Calculated properties

compound; symmetry; method; result
Mn2Ga2Sn; C2/m; DFT (r2SCAN); "3d-projected local density of states at the Fermi level per eV per manganese atom 0.45; 4s-projected local density of states at the Fermi level per eV per gallium atom 0.050; 4p-projected local density of states at the Fermi level per eV per gallium atom 0.18; 5s-projected local density of states at the Fermi level per eV per tin atom 0.033; 5p-projected local density of states at the Fermi level per eV per tin atom 0.19"
monoclinic Rb₃Ce₂ZrS₆; No. 12; r2SCAN+rVV10; "5d-projected local density of states at the Fermi level per eV per cerium atom 0.28; 4f-projected local density of states at the Fermi level per eV per cerium atom 0.26; 4d-projected local density of states at the Fermi level per eV per zirconium atom 1.65; 3p-projected local density of states at the Fermi level per eV per sulfur atom 0.046"